First-principles data

Within HSEsol, LaV$_{3}$O$_{9}$ (C222$_{1}$, orthorhombic) is found to have a magnetization M of 0.00 Bohr magnetons per atom. ordered TiGe$_{0.75}$Si$_{0.25}$ (P2$_{1}$/m, monoclinic) was studied in DFT-r2SCAN, where its magnetization M equals 0.00 Bohr magnetons per atom. Within r2SCAN+rVV10, MgHgTe2 (P-4m2) is found to have a magnetization M of 0.00 Bohr magnetons per atom. Within DFT-r2SCAN, FeRh$_{3}$Al$_{4}$ (Im-3m, cubic) (remark: the magnetic order is undecided) is found to have a magnetization M of 0.00 Bohr magnetons per atom. Within OFR2, CrFe$_{3}$ (Pm-3m, cubic) is found to have a magnetization M of 0.60 Bohr magnetons per atom. Within r2SCAN+rVV10, Nb$_{3}$Se$_{2}$ (I4/mmm, tetragonal) is found to have a magnetization M of 0.00 Bohr magnetons per atom. Ca3Y4O9 (R32) was studied in r2SCAN+rVV10, where its magnetization M equals 0.00 Bohr magnetons per atom. Within DFT-r2SCAN, ZrMn$_{6}$GaSn$_{5}$ (P-6m2, hexagonal) is found to have a magnetization M of 0.00 Bohr magnetons per atom. Within HSEsol, Rb$_{2}$GeTe$_{4}$ (P2$_{1}$/c, monoclinic) is found to have a magnetization M of 0.00 Bohr magnetons per atom. Within DFT-r2SCAN, CsAg$_{3}$Se$_{2}$ (C2/m, monoclinic) is found to have a magnetization M of 0.00 Bohr magnetons per atom. Within r2SCAN+rVV10, TiO(SO$_{4}$)·H$_{2}$O (P2$_{1}$2$_{1}$2$_{1}$, orthorhombic) is found to have a magnetization M of 0.00 Bohr magnetons per atom. YNi$_{2}$Ga (P6$_{3}$/mmc, hexagonal) was studied in DFT-r2SCAN, where its magnetization M equals 0.00 Bohr magnetons per atom.